Calculated properties

1. monoclinic La2Bi4O6Te3 in C2/m: r2SCAN+rVV10 density 8.52 g/cm³, energy above competing phases 28 meV/atom, cohesive energy 4.67 eV/atom
2. monoclinic Rb2CoCrS4 in C2: r²SCAN density 3.19 g/cm³, energy above competing phases 2 meV/atom, cohesive energy 3.72 eV/atom
3. B2Te2O7 in C2: r²SCAN density 4.87 g/cm³, energy above competing phases 3 meV/atom, cohesive energy 5.08 eV/atom
4. orthorhombic NaAuSe in Cmcm: r2SCAN+rVV10 density 6.92 g/cm³, energy above competing phases 27 meV/atom, cohesive energy 3.22 eV/atom
5. Ce3Ta2N6 in I4/mmm: r²SCAN density 8.99 g/cm³, energy above competing phases -41 meV/atom, cohesive energy 6.76 eV/atom, states at Fermi level 0.50 per eV per atom
6. hexagonal TiFeSi in P-62m: r²SCAN density 5.54 g/cm³, energy above competing phases -31 meV/atom, cohesive energy 5.32 eV/atom [experiment: TiFeSi (ordered Fe2P-type superstructure, orthorhombic, Ima2): density = 5.57 g/cm³ (directly measured density)]
7. hexagonal NaCoGeO4 in P-6: r²SCAN density 5.57 g/cm³, cohesive energy 4.68 eV/atom
8. tetragonal CsRbInGa2 in I4/mmm: r²SCAN density 4.59 g/cm³, cohesive energy 2.13 eV/atom
9. V5Pd in P6322: PBE density 7.14 g/cm³, energy above competing phases 207 meV/atom, cohesive energy 4.99 eV/atom, states at Fermi level 1.45 per eV per atom
10. rhombohedral PbTiO3 in R-3: r2SCAN+rVV10 density 6.62 g/cm³, energy above competing phases 47 meV/atom, cohesive energy 5.87 eV/atom [experiment: PbTiO3 (P4mm): density = 7.9 g/cm³ (single crystal)]
11. monoclinic MnO2 in C2/m: r2SCAN+U density 3.60 g/cm³, energy above competing phases 32 meV/atom [experiment: MnO2 (phase not stated): density = 5.2 g/cm³]
12. tetragonal LaRu4B4 in P42/n: PBE density 8.45 g/cm³, energy above competing phases -41 meV/atom, cohesive energy 6.72 eV/atom, states at Fermi level 0.79 per eV per atom
13. monoclinic Cs2SnS3 in C2/m: r²SCAN density 3.58 g/cm³, energy above competing phases -33 meV/atom, cohesive energy 3.39 eV/atom
14. tetragonal NaGaH8 in I-4: r²SCAN density 1.13 g/cm³, energy above competing phases 31 meV/atom, cohesive energy 2.33 eV/atom
15. tetragonal Cs2HgS2 in I4/mmm: r²SCAN density 4.06 g/cm³, cohesive energy 2.58 eV/atom
16. Ba2ZnO2I2 in C2/m: r²SCAN density 5.29 g/cm³, cohesive energy 4.18 eV/atom
17. tetragonal ordered Na0.5Li0.5BeN in I4/mcm: r2SCAN+rVV10 density 2.18 g/cm³, energy above competing phases 149 meV/atom, cohesive energy 4.10 eV/atom
18. orthorhombic RbOH in Amm2: r2SCAN+rVV10 density 3.62 g/cm³, energy above competing phases 34 meV/atom, cohesive energy 3.43 eV/atom [experiment: RbOH (P21/m): density = 3.203 g/cm³ (284 K)]
19. orthorhombic Ca2RuO3Cl in Pmc21: r2SCAN+rVV10 density 4.47 g/cm³, energy above competing phases 248 meV/atom, cohesive energy 5.20 eV/atom, states at Fermi level 0.06 per eV per atom
20. monoclinic Tl2CuPS4 in C2: r²SCAN density 5.30 g/cm³, energy above competing phases 60 meV/atom, cohesive energy 3.32 eV/atom
21. orthorhombic FeCo5Ge6 in Cmmm: r²SCAN density 7.90 g/cm³, energy above competing phases 86 meV/atom, cohesive energy 4.33 eV/atom, states at Fermi level 0.34 per eV per atom
22. Ca2Co2GaSi3 in Amm2: r²SCAN density 4.34 g/cm³, cohesive energy 4.31 eV/atom, states at Fermi level 0.38 per eV per atom
23. NaBa2IO6 in Fm-3m: r2SCAN+rVV10 density 6.04 g/cm³, energy above competing phases -87 meV/atom, cohesive energy 4.50 eV/atom
24. trigonal CaB2O3F2 in P31m: PBE density 3.14 g/cm³, energy above competing phases 67 meV/atom, cohesive energy 6.14 eV/atom
25. hexagonal InVCl3 in P63/mmc: r2SCAN+rVV10 density 3.76 g/cm³, energy above competing phases 7 meV/atom, cohesive energy 3.76 eV/atom
26. orthorhombic HfFeB3 in Cmcm: r²SCAN density 9.49 g/cm³, energy above competing phases 103 meV/atom, cohesive energy 6.57 eV/atom, states at Fermi level 0.19 per eV per atom
27. tetragonal Ni5ZnP in P4/mmm: r²SCAN density 8.23 g/cm³, energy above competing phases 5 meV/atom, cohesive energy 4.34 eV/atom, states at Fermi level 0.77 per eV per atom
28. monoclinic NiFeO(AsO4) in C2/c: r2SCAN+U density 4.77 g/cm³
29. rhombohedral Ni3Fe2Te2O12 in R3: r²SCAN density 6.16 g/cm³, cohesive energy 4.51 eV/atom
30. orthorhombic PbCdO3 in Pnma: r²SCAN density 9.13 g/cm³, energy above competing phases 26 meV/atom, cohesive energy 3.58 eV/atom
31. BiBO3 in R-3c: optB86b-vdW density 6.77 g/cm³, energy above competing phases 20 meV/atom
32. LiCoAlF6 in R3: r2SCAN+U density 3.57 g/cm³